First-principles data

Within PET-OMat-S (machine-learned potential), Cd3SnS2TeSe [Pmm2, #25] is found to have an E_mix (ref. Cd3SnS2Se2 and Cd3SnS2Te2, both Pmm2) of 7.731 meV atom⁻¹.